Simulation summary

| Compound | Space group | Functional | Remark | Average altermagnetic spin splitting (HSE06) [eV] |
|---|---|---|---|---|
| VFeNiO5 | No. 15 | a study of an altermagnet's splitting in HSE06 (with r2SCAN+U's k-mesh correction) | from a coarse k-mesh | 0.075 |
| NiMnO4H2 | No. 43 | a study of an altermagnet's splitting in HSE06 (with r2SCAN's k-mesh correction) | from a coarse k-mesh | 0.059 |